DFT results

When SnPbSi2O8 in C2/m is calculated with DFT (r2SCAN), the mean bond length between the Pb site and its 6 nearest neighbours is 2.125 Å.
When PbO2 in C2/m is calculated with DFT (r2SCAN), the mean bond length between the Pb site and its 6 nearest neighbours is 2.186 Å.